{"compound": "otherwise clean silicon (001) surface with (2×1) terraces separated by rebonded SB steps", "system": "reaction BH2* → BH* + H* (decomposition of an adsorbed fragment; the group's H moves to a surface Si atom that is three or more bonds from its site, and its B atom bonds to a surface Si atom that is two bonds from its site) at two neighbouring rebonded atoms at a step's foot (Si-BH2 and Si-H), in-plane supercell area 4.73 nm²", "method": "r2SCAN+rVV10", "remark": "a bare dimer is flat rather than buckled in some state; its electronic state is in doubt; the steps were kept buckled, though a level form with spins is lower in some methods; the surface rearranged as it relaxed", "TS distance between the H and Si atoms that become bonded [Å]": 1.70, "TS distance between the B and Si atoms that become bonded [Å]": 3.56, "TS bond length of the B–H bond that is cleaved [Å]": 1.85, "lower bound on ν_imag at the transition state [cm^-1]": 1134}